With hybrid DFT (HSE06), we obtain for Sm4Fe3GeO12 (space group P1) (remark: 4f moments left out) a maximum atomic magnetic moment μ_max of 3.91 Bohr magnetons, a μ_0M of 0.00 T and a min(E_non-FM) − E_FM of -104 meV per magnetic atom.